Q: What does r²SCAN + transition-state theory give for H at an interstitial site in amorphous Ga-Zn oxide (Ga:Zn = 1:2 at. ratio) (mean over samples) (remark: a learned potential made the glass; the activation energy is too high, to judge by measurements)?
A: The defect diffusivity at 100 °C in charge state +1, as log10(D in cm²/s) is -18.7, the defect diffusivity at 200 °C in charge state +1, as log10(D in cm²/s) is -15.0, the defect diffusivity at 300 °C in charge state +1, as log10(D in cm²/s) is -12.7 and the defect diffusivity at 400 °C in charge state +1, as log10(D in cm²/s) is -11.0.

Q: What does HSE06 + transition-state theory with r²SCAN prefactors give for V_O in low-density a-InGaZnO4 (4.75 g/cm³) (168-atom sample no. 5) (remark: a learned potential made the glass; not checked against measurements; corrected for the glass's own relaxation)?
A: The lg(D / cm² s⁻¹) at 100 °C, Fermi level at E_C, with trapping at charge 0 is -26.0, the lg(D / cm² s⁻¹) at 200 °C, Fermi level at E_C, with trapping at charge 0 is -20.6, the lg(D / cm² s⁻¹) at 300 °C, Fermi level at E_C, with trapping at charge 0 is -17.1 and the lg(D / cm² s⁻¹) at 400 °C, Fermi level at E_C, with trapping at charge 0 is -14.6.

Q: What does HSE06 (relaxed in HSE06) + transition-state theory with r²SCAN prefactors give for oxygen vacancy in amorphous gallium–zinc oxide (Ga:Zn atomic ratio 1:1) (162-atom sample no. 6) (remark: a learned potential made the glass; not checked against measurements)?
A: The defect diffusivity at 100 °C in charge state +2, as log10(D in cm²/s) is -23.8, the defect diffusivity at 200 °C in charge state +2, as log10(D in cm²/s) is -19.3, the defect diffusivity at 300 °C in charge state +2, as log10(D in cm²/s) is -16.4 and the defect diffusivity at 400 °C in charge state +2, as log10(D in cm²/s) is -14.3.

Q: What does HISS + transition-state theory with r²SCAN prefactors give for H interstitial in amorphous In-Ga-Zn-O (In:Ga:Zn = 1:4:1) (174-atom sample no. 8) (remark: a learned potential made the glass; the activation energy is too high, to judge by measurements)?
A: The lg(D / cm² s⁻¹) at 100 °C, Fermi level at E_C, with trapping at charge -1 is -24.3, the lg(D / cm² s⁻¹) at 200 °C, Fermi level at E_C, with trapping at charge -1 is -19.3, the lg(D / cm² s⁻¹) at 300 °C, Fermi level at E_C, with trapping at charge -1 is -16.0 and the lg(D / cm² s⁻¹) at 400 °C, Fermi level at E_C, with trapping at charge -1 is -13.6.

Task: estimate the DD-PBE0 + transition-state theory with r²SCAN prefactors result for oxygen vacancy in amorphous In–Ga–Zn–O (In:Ga:Zn = 1:1:2) (162-atom sample no. 2) (remark: a learned potential made the glass; not checked against measurements).
Answer: lg(D / cm² s⁻¹) at 100 °C, Fermi level at E_C, with trapping at charge 0 -26.1, lg(D / cm² s⁻¹) at 200 °C, Fermi level at E_C, with trapping at charge 0 -20.6, lg(D / cm² s⁻¹) at 300 °C, Fermi level at E_C, with trapping at charge 0 -17.0 and lg(D / cm² s⁻¹) at 400 °C, Fermi level at E_C, with trapping at charge 0 -14.5

Q: What does r²SCAN + transition-state theory give for oxygen vacancy in amorphous In–Ga–Zn–O (In:Ga:Zn = 1:3:2) (mean over samples) (remark: a learned potential made the glass; not checked against measurements)?
A: The lg(D / cm² s⁻¹) at 100 °C, Fermi level at E_C, with trapping at charge 0 is -22.7, the lg(D / cm² s⁻¹) at 200 °C, Fermi level at E_C, with trapping at charge 0 is -18.2, the lg(D / cm² s⁻¹) at 300 °C, Fermi level at E_C, with trapping at charge 0 is -15.3 and the lg(D / cm² s⁻¹) at 400 °C, Fermi level at E_C, with trapping at charge 0 is -13.3.

Q: What does r²SCAN + transition-state theory give for oxygen vacancy in amorphous gallium–zinc oxide (Ga:Zn atomic ratio 1:5) (150-atom sample no. 1) (remark: a learned potential made the glass; not checked against measurements)?
A: The lg(D / cm² s⁻¹) at 100 °C, Fermi level at E_C, with trapping at charge 0 is -21.1, the lg(D / cm² s⁻¹) at 200 °C, Fermi level at E_C, with trapping at charge 0 is -17.0, the lg(D / cm² s⁻¹) at 300 °C, Fermi level at E_C, with trapping at charge 0 is -14.3 and the lg(D / cm² s⁻¹) at 400 °C, Fermi level at E_C, with trapping at charge 0 is -12.4.

Q: What does HSE06 (relaxed in HSE06) + transition-state theory with r²SCAN prefactors give for H at an interstitial site in amorphous In-Zn oxide (In:Zn = 1:1 at. ratio) (162-atom sample no. 4) (remark: a learned potential made the glass; the activation energy is too high, to judge by measurements; corrected for the glass's own relaxation)?
A: The defect diffusivity at 100 °C in charge state +1, as log10(D in cm²/s) is -20.9, the defect diffusivity at 200 °C in charge state +1, as log10(D in cm²/s) is -16.9, the defect diffusivity at 300 °C in charge state +1, as log10(D in cm²/s) is -14.3 and the defect diffusivity at 400 °C in charge state +1, as log10(D in cm²/s) is -12.4.

Q: What does r²SCAN + transition-state theory give for oxygen vacancy in amorphous In–Ga–Zn–O (In:Ga:Zn = 2:1:3) (162-atom sample no. 3) (remark: a learned potential made the glass; not checked against measurements; a lower path may be missing)?
A: The defect diffusivity at 100 °C in charge state +2, as log10(D in cm²/s) is -18.9, the defect diffusivity at 200 °C in charge state +2, as log10(D in cm²/s) is -15.1, the defect diffusivity at 300 °C in charge state +2, as log10(D in cm²/s) is -12.6 and the defect diffusivity at 400 °C in charge state +2, as log10(D in cm²/s) is -10.9.

Task: estimate the DD-PBE0 + transition-state theory with r²SCAN prefactors result for an O vacancy in amorphous In-Ga oxide (In:Ga = 1:2) (mean over samples) (remark: a learned potential made the glass; not checked against measurements).
Answer: defect diffusivity at 100 °C in charge state +2, as log10(D in cm²/s) -21.6, defect diffusivity at 200 °C in charge state +2, as log10(D in cm²/s) -17.2, defect diffusivity at 300 °C in charge state +2, as log10(D in cm²/s) -14.3 and defect diffusivity at 400 °C in charge state +2, as log10(D in cm²/s) -12.4

Task: estimate the HSE06 (relaxed in HSE06) + transition-state theory with r²SCAN prefactors result for interstitial H in amorphous In-Zn oxide (In:Zn = 2:1) (168-atom sample no. 2) (remark: a learned potential made the glass; the activation energy is too high, to judge by measurements).
Answer: defect diffusivity at 100 °C in charge state +1, as log10(D in cm²/s) -19.0, defect diffusivity at 200 °C in charge state +1, as log10(D in cm²/s) -15.1, defect diffusivity at 300 °C in charge state +1, as log10(D in cm²/s) -12.6 and defect diffusivity at 400 °C in charge state +1, as log10(D in cm²/s) -10.8

Q: What does HSE06 + transition-state theory with r²SCAN prefactors give for H at an interstitial site in amorphous In-Zn oxide (In:Zn = 1:2 at. ratio) (mean over samples) (remark: a learned potential made the glass; the activation energy is too high, to judge by measurements)?
A: The defect diffusivity at 100 °C in charge state +1, as log10(D in cm²/s) is -17.9, the defect diffusivity at 200 °C in charge state +1, as log10(D in cm²/s) is -14.3, the defect diffusivity at 300 °C in charge state +1, as log10(D in cm²/s) is -12.0 and the defect diffusivity at 400 °C in charge state +1, as log10(D in cm²/s) is -10.4.

Q: What does HSE06 (relaxed in HSE06) + transition-state theory with r²SCAN prefactors give for H at an interstitial site in amorphous In-Ga oxide (In:Ga = 1:1 at. ratio) (180-atom sample no. 4) (remark: a learned potential made the glass; the activation energy is too high, to judge by measurements; the highest saddle's energy is only estimated)?
A: The defect diffusivity at 100 °C in charge state +1, as log10(D in cm²/s) is -18.5, the defect diffusivity at 200 °C in charge state +1, as log10(D in cm²/s) is -14.8, the defect diffusivity at 300 °C in charge state +1, as log10(D in cm²/s) is -12.4 and the defect diffusivity at 400 °C in charge state +1, as log10(D in cm²/s) is -10.8.

Q: What does DD-PBE0 + transition-state theory with r²SCAN prefactors give for interstitial hydrogen in amorphous In2O3 (180-atom sample no. 4) (remark: a learned potential made the glass; the activation energy is too high, to judge by measurements)?
A: The defect diffusivity at 100 °C in charge state +1, as log10(D in cm²/s) is -18.7, the defect diffusivity at 200 °C in charge state +1, as log10(D in cm²/s) is -15.0, the defect diffusivity at 300 °C in charge state +1, as log10(D in cm²/s) is -12.5 and the defect diffusivity at 400 °C in charge state +1, as log10(D in cm²/s) is -10.8.

Q: What does r²SCAN + transition-state theory give for interstitial hydrogen in amorphous Ga2O3 (180-atom sample no. 4) (remark: a learned potential made the glass; the activation energy is too high, to judge by measurements)?
A: The defect diffusivity at 100 °C in charge state +1, as log10(D in cm²/s) is -16.6, the defect diffusivity at 200 °C in charge state +1, as log10(D in cm²/s) is -13.5, the defect diffusivity at 300 °C in charge state +1, as log10(D in cm²/s) is -11.6 and the defect diffusivity at 400 °C in charge state +1, as log10(D in cm²/s) is -10.2.

Q: What does HSE06 (relaxed in HSE06) + transition-state theory with r²SCAN prefactors give for oxygen vacancy in amorphous In–Ga–Zn–O (In:Ga:Zn = 3:1:2) (168-atom sample no. 2) (remark: a learned potential made the glass; not checked against measurements)?
A: The lg(D / cm² s⁻¹) at 100 °C, Fermi level at E_C, with trapping at charge 0 is -21.2, the lg(D / cm² s⁻¹) at 200 °C, Fermi level at E_C, with trapping at charge 0 is -17.2, the lg(D / cm² s⁻¹) at 300 °C, Fermi level at E_C, with trapping at charge 0 is -14.6 and the lg(D / cm² s⁻¹) at 400 °C, Fermi level at E_C, with trapping at charge 0 is -12.8.